The reaction Mo(cht)(CO)3 → Mo(cht)(CO)2* + CO (Mo(cht)(CO)3 = tricarbonyl(cycloheptatriene)molybdenum) at a full inhibitor layer of (dimethylamino)trimethylsilane (bound by SiMe3(NMe2) + H* → SiC3H9* + C2H7N; 2.7 per nm²), less one molecule per cell, on amorphous Al₂O₃ with 7.2 OH per 100 Å² of surface (supercell area 1.11 nm², p_gas = 10 Pa) was studied in transition-state theory on rev-vdW-DF2//r2SCAN+rVV10 (remark: not checked against measurements; an unconfirmed saddle; one patch of a glass that a learned potential made; the slab has a lower form; with estimated vibrations), where its kB T² d ln k/dT for the reaction from the adsorbed state at 250 °C equals 1.75 eV, its base-10 logarithm of the unimolecular rate constant from the adsorbed state in s⁻¹ at 250 °C equals -3.7, its lg(k_rev/s⁻¹), T = 250 °C equals 3.6 and its decadic logarithm of the reaction probability per incident molecule at 250 °C equals -16.1.